r²SCAN gives Fe substituting for Ni in W6PtNi (P4/mmm) (1 in 4) (remark: doubtful) a total magnetization of the cell of 2.778 μ_B.
mBJ gives C substituting for N in Ca₂BeN₂ (I4/mmm) (1 out of 10) a total magnetization of the cell of 1 μ_B and a largest local spin magnetic moment μ_spin of 0.410 μ_B.
LDA predicts that Re substituting for Mg in α-Mg₂C₃ (4.17% Re substitution) has a total magnetization of the cell of 0.992 μ_B and a largest local spin magnetic moment μ_spin of 0.429 μ_B.
TASK predicts that a neutral Ca vacancy in Ca₂LuSbO₆ (R3̄) (40-atom simulation cell) has a total magnetization of the cell of 2 μ_B and a largest local spin magnetic moment μ_spin of 0.239 μ_B.